Task: estimate the HISS result for an O vacancy with added H near the interface of Al2O3 on As-terminated In0.5Ga0.5As(001) (1.0 Å into the amorphous Al2O3 from interface 1, the upper As-terminated (001) face of In0.5Ga0.5As against Al2O3) (remark: one site in one model; shallow levels aren't counted).
Answer: stable charge with the Fermi level at the VBM of In0.5Ga0.5As 1 e and stable charge with the Fermi level at the CBM of In0.5Ga0.5As -1 e